Calculated properties

crystal; method; solar absorptivity of the opaque material [%]; daylight transmission at 10 nm thickness [%]; average interband dielectric loss factor ε″ over the 800–2500 nm band
CsCl-type europium telluride; r²SCAN+rVV10; 74; 55; 5.1